DFT results

Y2Pt3Si (space group R-3m), on the lattice of Y2Rh3Si / r2SCAN meta-GGA / ρλ along the c-axis: 8.528 10⁻¹⁶ Ω m²
AgGeNO (space group No. 59) / DFT-LDA / DOS near E_F (about ±0.2 eV): 0.168 states/eV per atom
ordered GaTeBr₀.₅I₀.₅ (space group No. 8) / PET-OMat-S+D3(BJ) (machine-learned potential) / modulus of rigidity (Hill average): 8.54 GPa / Hill-averaged Young's modulus: 21.40 GPa / Hill-averaged Poisson ratio: 0.254
potassium silver zirconium selenide KAg₃ZrSe₄ (space group No. 215) / DFT-LDA / hole eff. mass (directional harmonic avg.): 0.588 m₀ / elastic constant C11: 61.14 GPa / elastic constant C12: 30.15 GPa / elastic constant C44: -0.91 GPa
ordered Si₀.₂₅Ge₀.₇₅ (space group No. 160) / HISS / computed energy band gap: 1.22 eV
IrRh₅Ni₃ intermetallic (space group No. 157), lattice fixed to that of Co₅IrNi₃ / HSE06 hybrid DFT / computed energy band gap: 0.00 eV
CsK2BiF6 (space group R3), on the lattice of CsRb2BiF6 / GGA-PBEsol (remark: without LO-TO splitting) / highest Γ-point phonon frequency: 401 cm^-1
PtSe₂O₈ (space group No. 12) / evGW0@r2SCAN / computed energy band gap: 4.88 eV
cadmium mercury zinc telluride CdHgZnTe₃ (space group No. 44) / DFT-LDA / hole eff. mass (directional harmonic avg.): 0.073 m₀
tin silicide SnSi₅ (space group No. 119) / HSE06 hybrid DFT / computed minimum direct energy gap: 0.953 eV
AlBNP (space group No. 25), -3% isotropic strain within the (010) plane / DFT-LDA / computed energy band gap: 0.00 eV
HgBeZn₂S₂Se₂ (space group No. 3) / GGA-PBEsol / K_0: 70 GPa
niobium molybdenum carbide NbMo₇C₄ (space group No. 156) / HSE06 hybrid DFT / ΔE_f: -0.17 eV per atom
TiMoReS6 (space group Cm), at 3 GPa / r2SCAN+D3(BJ) / lowest zone-center optical phonon frequency (negative if imaginary): 120.4 cm^-1
TiRhCo₄ intermetallic (space group No. 216) / MACE-MPA-0 (machine-learned potential) / lowest zone-center optical phonon frequency (negative if imaginary): 89.25 cm^-1
zirconium scandium gallium oxide Zr₆ScGa₂O₃ (space group No. 12) / BEEF-vdW / DOS near E_F (about ±0.4 eV): 0.753 states/eV per atom